Ge5C (Imm2) / N12 / near-Fermi-level density of states (DOS, window half-width ≈ 0.2 eV) 0.063 states/eV per atom